Computed values

formula	system	theory	remark	¹⁷O quadrupole coupling constant (C_Q) [MHz]
amorphous InGaZnO$_{4}$ generated with a cooling rate of 3 K/ps	O atom (bonded to 1 In, 1 Ga and 2 Zn; 3.29 Å from the defect) at an O vacancy holding one H (charge -1; as H on metal; the missing O was bonded to 1 In, 1 Ga and 2 Zn; nearest metals Ga at 1.2 Å, Ga at 1.7 Å, Ga at 2.8 Å, Zn at 3.0 Å and In at 3.3 Å)	HSE06 on r²SCAN geometries	such values missed their lab check; a learned potential made the glass; it may ionize in a larger cell; metals trap two of the electrons, and in HSE06 such forms are almost never as stable as charge +1; the sign means little, as η is near 1	-3.20